Calculated properties

amorphous SiO2 with 4.1 Si-CH3 per nm², surface Si atom (bonded to 3 O, and to O of the adsorbate; 1.5 Å below the adsorbate-free surface's top heavy atom) beside reacted O3 (split into CH3O (with CH3 from the slab, with no bond to the surface) and O2 (on C and Si)), coverage 0.69 per nm²; HSE06 ΔSCF on r2SCAN+rVV10 geometries (remark: its lab check passed, but had no case like this; one small patch, and a learned potential made the glass; other products may be lower); binding energy Eb of the silicon 2p3/2 level with respect to the vacuum level of the surface without adsorbates (calibrated to one measured line): 107.99 eV; silicon 2p3/2 core-electron binding energy shift (ΔCEBE) from the same level in the substrate: -0.11 eV
bare monoclinic HfO2(-111), Si atom (in C3H9Si; bonded to 3 C, and to O of the surface) of the adsorbed product of the step SiMe3Cl → SiMe3* + Cl*, coverage 0.76 per nm²; r2SCAN ΔSCF on r2SCAN+rVV10 geometries (remark: its lab check passed, but had no case like this; the product may have lower forms); binding energy Eb of the silicon 2p3/2 level with respect to the vacuum level of the surface without adsorbates (calibrated to one measured line): 105.79 eV
H/Si(100)-(2×1) (1 ML, one H per dimer atom), surface Si atom (bonded to H and 2 Si, and to O of the adsorbate; 0.1 Å above the adsorbate-free surface's top heavy atom; one of 2 alike) beside reacted N2O (split into N2 (with no bond to the surface) and O (on Si)), coverage 0.85 per nm²; HSE06 ΔSCF on r2SCAN+rVV10 geometries (remark: other products may be lower); binding energy Eb of the silicon 2p3/2 level with respect to the vacuum level of the surface without adsorbates (calibrated to one measured line): 105.07 eV; silicon 2p3/2 core-electron binding energy shift (ΔCEBE) from the same level in the substrate: 1.16 eV
clean CoSi₂(111) with the surface stacking sequence Si/Co/Si, surface Si atom (bonded to 4 Co and 2 Si, and to C of the adsorbate; 1.0 Å below the adsorbate-free surface's top heavy atom) beside reacted CF (split into C (on Si) and F (on Si)), coverage 0.91 per nm²; r2SCAN ΔSCF on r2SCAN+rVV10 geometries (remark: its lab check passed, but had no case like this; other products may be lower); EB(Si 2p3/2) (EF = 0, calibrated to one experimental line): 99.70 eV; silicon 2p3/2 core-electron binding energy shift (ΔCEBE) from the same level in the substrate: 0.31 eV; Si 2p3/2 CLS in the initial-state approximation, relative to the substrate peak: 0.28 eV; final-state contribution to the Si 2p3/2 core-level shift relative to the substrate peak: 0.03 eV
NiSi(010) (clean surface, Pnma indexing, b = shortest axis), surface Si atom (bonded to 4 Ni, and to O of the adsorbate; 0.1 Å above the adsorbate-free surface's top heavy atom) beside adsorbed atomic O, coverage 0.89 per nm²; PBEsol ΔSCF on r2SCAN+rVV10 geometries (remark: its lab check passed, but had no case like this; the thin slab distorts; the surface is metastable, as it has a lower form; a bond of the surface opens); EB(Si 2p3/2) (EF = 0, calibrated to one experimental line): 99.95 eV; silicon 2p3/2 core-electron binding energy shift (ΔCEBE) from the same level in the substrate: 0.19 eV
amorphous InGaZnO₄ bearing 6.9 OH groups per square nanometer, Si atom (in H8NSi3; bonded to 3 H and N; one of 2 alike) of reacted trisilylamine (split into H8NSi3 (on O) and H (on Ga)), coverage 0.86 per nm²; HSE06 ΔSCF on r2SCAN+rVV10 geometries (remark: its lab check passed, but had no case like this; one small patch, and a learned potential made the glass; the surface is metastable, as it has a lower form; other products may be lower); binding energy Eb of the silicon 2p3/2 level with respect to the vacuum level of the surface without adsorbates (calibrated to one measured line): 105.97 eV
β-Si3N4(0001) with 6.0 NH2 and 6.0 NH per nm², Si atom (in C6H15O3Si; bonded to 3 O, and to N of the surface) of the adsorbed product of the step N-H* + Si(OEt)4 → N-Si(OEt)3* + EtOH, coverage 0.67 per nm²; HSE06 ΔSCF on r2SCAN+rVV10 geometries (remark: its lab check passed, but had no case like this; the product may have lower forms); binding energy Eb of the silicon 2p3/2 level with respect to the vacuum level of the surface without adsorbates (calibrated to one measured line): 106.10 eV; silicon 2p3/2 core-electron binding energy shift (ΔCEBE) from the same level in the substrate: 1.42 eV
bare (110) face of GaAs, Si atom (in C3H9Si; bonded to 3 C, and to As of the surface) of the adsorbed product of the step SiMe3(NMe2) → SiMe3* + NMe2*, coverage 0.74 per nm²; r2SCAN ΔSCF on r2SCAN+rVV10 geometries (remark: its lab check passed, but had no case like this; the product may have lower forms); binding energy Eb of the silicon 2p3/2 level with respect to the vacuum level of the surface without adsorbates (calibrated to one measured line): 105.18 eV
bare (100) face of TiN, Si atom (in C3H7Cl2Si; bonded to C and 2 Cl, and to Ti of the surface) of reacted Si(nPr)Cl3 (split into C3H7Cl2Si (on Ti) and Cl (on Ti)), coverage 0.86 per nm²; PBEsol ΔSCF on r2SCAN+rVV10 geometries (remark: its lab check passed, but had no case like this; other products may be lower); EB(Si 2p3/2) (EF = 0, calibrated to one experimental line): 101.09 eV
bare C54-TiSi2(001), surface Si atom (bonded to 2 Si and 4 Ti, and to C of the adsorbate; level with the adsorbate-free surface's top heavy atom) beside reacted hexafluorobutadiene (split into C4F3 (on Si and Ti) and 3 × F (on Ti)), coverage 0.64 per nm²; PBEsol ΔSCF on r2SCAN+rVV10 geometries (remark: its lab check passed, but had no case like this; the thin slab distorts; the surface is metastable, as it has a lower form; other products may be lower); EB(Si 2p3/2) (EF = 0, calibrated to one experimental line): 99.60 eV; silicon 2p3/2 core-electron binding energy shift (ΔCEBE) from the same level in the substrate: 0.44 eV
amorphous Al2O3 with 7.2 F per nm², Si atom (bonded to 3 H and N; one of 3 alike) of intact adsorbed trisilylamine, coverage 0.90 per nm²; r2SCAN ΔSCF on r2SCAN+rVV10 geometries (remark: its lab check passed, but had no case like this; one small patch, and a learned potential made the glass; the surface is metastable, as it has a lower form); binding energy Eb of the silicon 2p3/2 level with respect to the vacuum level of the surface without adsorbates (calibrated to one measured line): 107.91 eV
amorphous Si2N2O with 1.7 NH2, 3.4 OH and 3.4 NH per nm², surface Si atom (bonded to 4 N; 2.6 Å below the surface's top heavy atom); HSE06 ΔSCF on r2SCAN+rVV10 geometries (remark: its lab check passed, but had no case like this; one small patch, and a learned potential made the glass; the surface is metastable, as it has a lower form); Si 2p3/2 BE (vs. E_vac, one-point calibration to experiment): 106.66 eV; silicon 2p3/2 core-electron binding energy shift (ΔCEBE) from the same level in the substrate: -0.04 eV
clean Cu(111), Si atom (bonded to 3 C and Cl) of intact adsorbed SiMe3Cl, coverage 1.14 per nm²; PBEsol ΔSCF on r2SCAN+rVV10 geometries (remark: its lab check passed, but had no case like this; the hole is probably overscreened in this small cell); EB(Si 2p3/2) (EF = 0, calibrated to one experimental line): 101.31 eV